harmonic transition-state theory on r²SCAN+rVV10//rev-vdW-DF2 predicts that the reaction SiBr₂N(CH₃)₂* → N(CH₃)₂* + SiBr₂* on Si/Ti-terminated C54-TiSi₂(131) (axes a < b < c) (remark: the same calculation in rev-vdW-DF2 missed its lab check on barriers; a bond is so stretched that an adsorbate may be little more than its pieces; only an estimate, as no saddle converged; a reactant or product has no intact minimum; further bonds break past the saddle) has a log10 of the forward rate constant in s⁻¹ at 200 °C of 3.7, a log10 of the forward rate constant in s⁻¹ at 300 °C of 5.2 and a log10 of the forward rate constant in s⁻¹ at 400 °C of 6.4. HSE06 ΔSCF on r²SCAN+rVV10 geometries gives an N atom (in C7H19N2Sn; bonded to 2 C and Sn, and to Zn of the surface; one of 2 alike) of the adsorbed product of the step O-H* + Sn(iPr)(NMe2)3 → O-Sn(iPr)(NMe2)2* + HNMe2 on hydroxyl-terminated wurtzite ZnO(0001) with bridging OH at a surface density of 5.6 nm⁻² (coverage 0.92 per nm²) (remark: not checked against measurements; the slab has an unscreened polarization field; the product may have lower forms) a core-level N 1s binding-energy shift (relative to N bonded to 2 C and Sn in gaseous Sn(iPr)(NMe2)3) of -1.74 eV. HSE06 ΔSCF on r²SCAN+rVV10 geometries gives a surface O atom (bonded to 2 Mg, and to Ti of the adsorbate; 0.7 Å above the adsorbate-free surface's top heavy atom) beside the adsorbed product of the step TiCl4 → TiCl3* + Cl* on bare MgO(100) (coverage 0.71 per nm²) (remark: its lab check passed, but had no case like this; the product may have lower forms) an O 1s core ionization energy (relative to the vacuum level of the surface with no adsorbate, calibrated using one experimental peak) of 534.17 eV and a ΔEB(O 1s) relative to the substrate line of 0.48 eV. harmonic transition-state theory on rev-vdW-DF2 gives SiCl₄* dissociation to SiCl₃* + Cl* on the (101̄2) face of Si-terminated TaSi₂ carrying 6.5 CH₃O per nm² (1.53 nm² cell) (remark: this method missed its lab check on clean surfaces' barriers; the barrier may be too high, as the path starts above the reactants' lowest state; the surface itself rearranges; the layer rearranges into a higher form than its reference, and a lower one may exist; the barrier may be too low, as DFT didn't follow the whole path; may be too fast, as any rise to the separated fragments isn't counted) a log10 of the forward rate constant in s⁻¹ at 200 °C of -0.6, a log10 of the forward rate constant in s⁻¹ at 300 °C of 1.9, a log10 of the forward rate constant in s⁻¹ at 400 °C of 3.6 and a log10 of the reactive sticking coefficient at 300 °C, neglecting site blocking by the layer of -11.6.